Formula & System & Method & Remark & Result \\
\hline
a-HfO$_{2}$ (6.7 OH/nm²) & O atom (bonded to C, and to Hf of the surface) of intact adsorbed EtCOOH, surface coverage 0.84 nm⁻² & HSE06 ΔSCF on r2SCAN+rVV10 geometries & its lab check passed, but had no case like this; one small patch, and a learned potential made the glass & E$_{B}$(O 1s) (adsorbate-free surface E$_{vac}$ = 0, calibrated to one experimental line) 537.33 eV; ΔBE(O 1s) vs. the substrate peak 2.98 eV \\
beta-Si$_{3}$N$_{4}$ & complex of a P dopant on a Si site and a Hf dopant on a Si site, defect charge -1, near-Cs geometry, strictly C1 & DFT-r2SCAN & the structure may be metastable in r2SCAN & minimum P-N bond distance at the defect site 1.620 Å; net spin magnetic moment 0 μB \\
SiMe3Cl adsorbed on fluorinated rutile TiO2(110), with 5.2 terminal F and 5.2 bridging F per nm² & molecularly adsorbed at 0.87 per nm² & r2SCAN+rVV10 & the surface is metastable, as it has a lower form & shortest nonbonded Cl···Ti distance between adsorbate Cl and surface Ti 4.07 Å \\
gas-phase dissociation IrMeCl → IrMe + Cl & - & r2SCAN-D4//ωB97X-D3(BJ) & not checked against measurements; a ground state's spin is unsure & ΔE$_{diss}$(0 K) 3.46 eV \\